Computed values

IrAl [Pm3̄m], freestanding 1.56-nm-diameter nanowire oriented along the [111] direction, 74-atom Al₃₇Ir₃₇ repeat unit | RPBE on rescaled r²SCAN geometries | density of states at the Fermi level 0.464 states/(eV atom)
Cu [Fm3̄m], suspended (110)-oriented film, 1.39 nm in thickness,, 11-atomic-layer-thick film | RPBE on rescaled r²SCAN geometries | density of states at the Fermi level 0.291 states/(eV atom)